First-principles data

pyrophanite (MnTiO3) / SCAN (remark: doubtful) / conduction-band effective mass 2.71 m₀
sphalerite (ZnS), +2.4% biaxial strain in the (001) plane / GLLB-SC / conduction-band effective mass 0.20 m₀ [lab value: unstrained ZnS (zincblende, F-43m): electron mass 0.34 m_e (average mass at zone centre)]
monoclinic AlTaO4 in C2/m / PBE (remark: doubtful) / conduction-band effective mass 1.29 m₀
Ruddlesden-Popper Sr2SnO4 in I4/mmm, +2% biaxial strain in the (001) plane, other dimensions held / r2SCAN / conduction-band effective mass 0.36 m₀
orthorhombic SnO in Cmce / r²SCAN+rVV10 / conduction-band effective mass 0.31 m₀
Tl2TeCl6 in Fm-3m, -1% uniaxial strain along [001] / GLLB-SC / conduction-band effective mass 0.50 m₀
tetragonal ScNbO4 in P-4m2, on the lattice of YNbO4 / PBEsol (remark: doubtful) / conduction-band effective mass 0.59 m₀
tetragonal ordered Li2Zr0.5Ti0.5SiO5 in P4mm, +1.2% biaxial strain in the (001) plane / RPBE / conduction-band effective mass 2.12 m₀